uncovered (110) face of molybdenum, Cl atom (bonded to Si) of intact adsorbed SiH3Cl, coverage 0.89 × 10¹⁴ cm⁻²
functional: PBEsol ΔSCF on r2SCAN+rVV10 geometries
remark: not checked against measurements; at best metastable, as a reacted form is lower
core-level Cl 2p3/2 binding-energy shift (relative to Cl bonded to Si in gaseous SiH3Cl, after adding the adsorbate-free surface's work function): -2.22 eV

O vacancy with 2 added F atoms near the amorphous HfO₂/amorphous SiO₂ interface, 2.7 Å deep in a-HfO₂, measured from interface 1
functional: HISS
remark: one site in one model; not checked against measurements
binding energy (positive if bound) relative to 2 free F atoms (charge +1 before and after): 7.64 eV

zinc-blende GaP, vacant P site, total spin moment of 0 μB in the +1 charge state and 1 μB in the 0 charge state
functional: HSE06
remark: one charge is never the lowest (negative U); from an extrapolated curve; such barriers missed their lab check, and real ones can be far lower
classical capture barrier from the configuration-coordinate curves (hole capture at charge 0): 0.42 eV

uncovered (111) face of rhodium, surface Rh atom (bonded to 9 Rh, and to I of the adsorbate; level with the adsorbate-free surface's top heavy atom; one of 7 alike) beside reacted TiI4 (split into I3Ti (on Rh) and I (on Rh)), coverage 1.01 × 10¹⁴ cm⁻²
functional: PBEsol ΔSCF on r2SCAN+rVV10 geometries
remark: its lab check passed, but had no case like this; other products may be lower
core-level Rh 3d5/2 binding energy (from the Fermi level, calibrated to one measured line): 306.87 eV
core-level Rh 3d5/2 binding-energy shift (relative to the substrate's own line): -0.35 eV

bilayer of SnSSe (Se-Sn-S from the bottom) on ZrSe₂ in AbC AcB stacking, site order bottom to top, uppercase = anion, coherently strained layers
functional: rev-vdW-DF2
remark: not checked against measurements
electrostatic potential step (vacuum above minus below): -246.9 mV
interlayer shear mode of rigid layers: 17.0 cm-1
interlayer breathing mode of rigid layers: 32.0 cm-1

amorphous In-Ga oxide (In:Ga = 2:1), O atom (bonded to 2 In and 1 Ga at 1.87 to 2.13 Å), defect-free, quenched sample 6
functional: LAK on r2SCAN geometries
remark: such values missed their lab check; a learned potential made the glass
quadrupole coupling C_Q of ¹⁷O: 4.51 MHz

atomic Ni on Si-terminated NiSi₂(111) with 7.8 Si per nm² preadsorbed, 1.15 nm² surface supercell
functional: r2SCAN+rVV10//rev-vdW-DF2
remark: the same calculation in rev-vdW-DF2 missed its lab check on clean surfaces
formation energy (against Ni(s)): -0.39 eV
change in adsorption energy from the clean surface (positive if weaker): -0.10 eV

3C-SiC (F4̄3m), Cu-on-Si substitution, 3C polytype, charge -2, spin 1/2, about C1 symmetry, nucleus: C with 4 Si at 1.87 to 1.91 Å, 4.76 Å from the atom with the most spin, the higher in isotropic coupling's size of 2 such
functional: r2SCAN on HSE06 geometries
remark: in a test radical the isotropic part was over 25% off the all-electron value
isotropic ¹³C hyperfine coupling a: 11.1 MHz
axial ¹³C hyperfine coupling b (A∥ = a + 2b): 2.20 MHz